Calculated properties

Within HLE16, NbTaLu2N4O2 (space group Pm) (remark: doubtful) is found to have an electron effective mass of 3.64 m_e.
Within TPSS, Al3Ga2Sc3P8 (space group Cmm2) (-1.6% biaxial strain parallel to (001)) is found to have an electron effective mass of 0.36 m_e.
Sr3Sc4O9 (space group R3) (on the lattice of Sr3Lu4O9) was studied in DFT (PBEsol), where its electron effective mass equals 0.64 m_e.
Within HSE06+D3(BJ), AsOF (space group P21) is found to have an electron effective mass of 1.22 m_e.
Within DFT (PBEsol), Zn5CdS5Se (space group P3m1) is found to have an electron effective mass of 0.15 m_e.
Within DFT-LDA, MgCd5S5Se (space group Cm) is found to have an electron effective mass of 0.12 m_e.
cubic CaSiO3 perovskite (space group Pm-3m) (6 GPa) was studied in DFT-LDA, where its electron effective mass equals 0.44 m_e.
Mg2ZrTiO6 (space group R3) was studied in r2SCAN meta-GGA, where its electron effective mass equals 4.71 m_e.
beta-V2Mg2O7 (+1.5% biaxial strain parallel to (001)) was studied in r2SCAN meta-GGA, where its electron effective mass equals 6.17 m_e.
Ac2O3 (space group P-3m1) was studied in DFT (PBEsol), where its electron effective mass equals 0.31 m_e.
Within r²SCAN+D3(BJ), YAlCl6 (space group C2) (-2% biaxial strain in the (001) plane) is found to have an electron effective mass of 1.08 m_e.
Within HSE06 hybrid DFT, SrC2 (space group C2/m) is found to have an electron effective mass of 0.51 m_e.
Within DFT (PBEsol), Cs3AsS4 (space group I-43m) (remark: doubtful) is found to have an electron effective mass of 0.62 m_e.
ZnPtNbLi (space group F-43m) was studied in LDA (VWN), where its electron effective mass equals 0.20 m_e.
In2Al4As5P (space group P3m1) was studied in r2SCAN meta-GGA (remark: doubtful), where its electron effective mass equals 0.18 m_e.
CrBrI2 (space group Cmcm) was studied in r2SCAN meta-GGA (remark: not the ground state), where its electron effective mass equals 0.67 m_e.